r2SCAN+rVV10 run on KCuSe (space group Cmcm, No. 63) finished: mean Bader basin volume (K) = 22.9 Å³, mean Bader basin volume (Cu) = 20.5 Å³, mean Bader basin volume (Se) = 43.0 Å³
r2SCAN meta-GGA run on SrZn2Ga2 (space group I4/mmm, No. 139) finished: mean Bader basin volume (Sr) = 19.0 Å³, mean Bader basin volume (Zn) = 18.5 Å³, mean Bader basin volume (Ga) = 22.3 Å³
r2SCAN meta-GGA run on Ag3CuSe2 (space group I4132, No. 214) finished: mean Bader basin volume (Ag) = 19.0 Å³, mean Bader basin volume (Cu) = 14.4 Å³, mean Bader basin volume (Se) = 25.6 Å³
r2SCAN meta-GGA run on Mg2FeRh5B2 (space group P4/mbm) finished: mean Bader basin volume (Mg) = 5.3 Å³, mean Bader basin volume (Fe) = 10.7 Å³, mean Bader basin volume (Rh) = 18.1 Å³, mean Bader basin volume (B) = 7.3 Å³
r2SCAN meta-GGA run on Y3ZrIr8 (space group R3m) finished: mean Bader basin volume (Y) = 13.8 Å³, mean Bader basin volume (Zr) = 14.0 Å³, mean Bader basin volume (Ir) = 19.4 Å³
r2SCAN meta-GGA run on neodymium orthotantalate (NdTaO4) (space group P21/c, No. 14) finished: mean Bader basin volume (Nd) = 16.2 Å³, mean Bader basin volume (Ta) = 9.1 Å³, mean Bader basin volume (O) = 13.5 Å³
r2SCAN meta-GGA run on Mn6Ge5 (space group C2/m, No. 12) finished: mean Bader basin volume (Mn) = 12.0 Å³, mean Bader basin volume (Ge) = 18.4 Å³
r2SCAN+U run on CaCr2O4 (space group Pnma) finished: mean Bader basin volume (Ca) = 10.5 Å³, mean Bader basin volume (Cr) = 7.8 Å³, mean Bader basin volume (O) = 11.4 Å³
r2SCAN meta-GGA run on 12H-Na2Ba6Ru2V2O17 finished: mean Bader basin volume (Na) = 7.3 Å³, mean Bader basin volume (Ba) = 23.5 Å³, mean Bader basin volume (Ru) = 9.6 Å³, mean Bader basin volume (V) = 7.3 Å³, mean Bader basin volume (O) = 14.7 Å³
r2SCAN+rVV10 run on RaSr4Se5 (space group C2/m) finished: mean Bader basin volume (Ra) = 31.1 Å³, mean Bader basin volume (Sr) = 20.0 Å³, mean Bader basin volume (Se) = 42.2 Å³
r2SCAN meta-GGA run on ZrNi2Pt (space group Cmcm, No. 63) finished: mean Bader basin volume (Zr) = 12.0 Å³, mean Bader basin volume (Ni) = 12.4 Å³, mean Bader basin volume (Pt) = 19.4 Å³
r2SCAN+rVV10 run on Cs5P2I2 (space group Cmce, No. 64) finished: mean Bader basin volume (Cs) = 39.8 Å³, mean Bader basin volume (P) = 39.9 Å³, mean Bader basin volume (I) = 57.9 Å³
r2SCAN meta-GGA run on LaZn4 (space group I4/mmm, No. 139) finished: mean Bader basin volume (La) = 23.1 Å³, mean Bader basin volume (Zn) = 18.4 Å³
r2SCAN meta-GGA run on Rb4Hg2O (space group C2/m) finished: mean Bader basin volume (Rb) = 35.5 Å³, mean Bader basin volume (Hg) = 52.5 Å³, mean Bader basin volume (O) = 22.6 Å³
r2SCAN meta-GGA run on CeNi2P2 (space group I4/mmm, No. 139) finished: mean Bader basin volume (Ce) = 18.3 Å³, mean Bader basin volume (Ni) = 11.3 Å³, mean Bader basin volume (P) = 16.4 Å³
r2SCAN+rVV10 run on RbKCeCl6 (space group P-31c, No. 163) finished: mean Bader basin volume (Rb) = 28.8 Å³, mean Bader basin volume (K) = 21.8 Å³, mean Bader basin volume (Ce) = 17.6 Å³, mean Bader basin volume (Cl) = 36.9 Å³
r2SCAN meta-GGA run on SrNi2Al5 (space group Immm, No. 71) finished: mean Bader basin volume (Sr) = 18.7 Å³, mean Bader basin volume (Ni) = 29.9 Å³, mean Bader basin volume (Al) = 12.1 Å³
r2SCAN+U run on CoSb2O6 (space group P-31m) finished: mean Bader basin volume (Co) = 10.0 Å³, mean Bader basin volume (Sb) = 9.0 Å³, mean Bader basin volume (O) = 12.8 Å³
r2SCAN+rVV10 run on Ba3Al2Bi4 (space group C2/c, No. 15) finished: mean Bader basin volume (Ba) = 31.5 Å³, mean Bader basin volume (Al) = 13.9 Å³, mean Bader basin volume (Bi) = 54.4 Å³
r2SCAN meta-GGA run on HfTi2Pt9 (space group P4/mmm, No. 123) finished: mean Bader basin volume (Hf) = 11.3 Å³, mean Bader basin volume (Ti) = 8.9 Å³, mean Bader basin volume (Pt) = 17.3 Å³
r2SCAN+U run on AgCu2RuF8 (space group P-1) finished: mean Bader basin volume (Ag) = 19.0 Å³, mean Bader basin volume (Cu) = 10.3 Å³, mean Bader basin volume (Ru) = 11.9 Å³, mean Bader basin volume (F) = 13.1 Å³
r2SCAN meta-GGA run on ErMn2Si2 (space group I4/mmm, No. 139) finished: mean Bader basin volume (Er) = 15.0 Å³, mean Bader basin volume (Mn) = 13.0 Å³, mean Bader basin volume (Si) = 18.2 Å³
r2SCAN meta-GGA run on Ag4Al3 (space group Cm) finished: mean Bader basin volume (Ag) = 19.1 Å³, mean Bader basin volume (Al) = 13.0 Å³
r2SCAN meta-GGA run on ZnRu2O6 (space group P321) finished: mean Bader basin volume (Zn) = 7.9 Å³, mean Bader basin volume (Ru) = 9.9 Å³, mean Bader basin volume (O) = 10.7 Å³
r2SCAN meta-GGA run on Zr4Ta2Ga3C3 (space group C2/c, No. 15) finished: mean Bader basin volume (Zr) = 13.7 Å³, mean Bader basin volume (Ta) = 14.5 Å³, mean Bader basin volume (Ga) = 22.2 Å³, mean Bader basin volume (C) = 13.2 Å³
r2SCAN meta-GGA run on SrCu4Sn (space group F-43m) finished: mean Bader basin volume (Sr) = 15.9 Å³, mean Bader basin volume (Cu) = 14.8 Å³, mean Bader basin volume (Sn) = 24.3 Å³
r2SCAN meta-GGA run on TaNb6Al (space group Pm-3, No. 200) finished: mean Bader basin volume (Ta) = 20.0 Å³, mean Bader basin volume (Nb) = 17.7 Å³, mean Bader basin volume (Al) = 16.7 Å³
r2SCAN meta-GGA run on Ca6RhAg2 (space group P-62m, No. 189) finished: mean Bader basin volume (Ca) = 17.4 Å³, mean Bader basin volume (Rh) = 52.2 Å³, mean Bader basin volume (Ag) = 49.5 Å³
r2SCAN meta-GGA run on La3CuGeS7 (space group P63, No. 173) finished: mean Bader basin volume (La) = 20.8 Å³, mean Bader basin volume (Cu) = 13.3 Å³, mean Bader basin volume (Ge) = 12.1 Å³, mean Bader basin volume (S) = 26.8 Å³
r2SCAN meta-GGA run on Zr3Cu2Zn4 (space group Cccm, No. 66) finished: mean Bader basin volume (Zr) = 15.3 Å³, mean Bader basin volume (Cu) = 16.9 Å³, mean Bader basin volume (Zn) = 17.1 Å³
r2SCAN+rVV10 run on C15H18O2 (space group P-1, No. 2) finished: mean Bader basin volume (C) = 10.1 Å³, mean Bader basin volume (H) = 6.4 Å³, mean Bader basin volume (O) = 17.5 Å³
r2SCAN meta-GGA run on YMgSi3 (space group Cmcm, No. 63) finished: mean Bader basin volume (Mg) = 6.5 Å³, mean Bader basin volume (Y) = 15.8 Å³, mean Bader basin volume (Si) = 24.3 Å³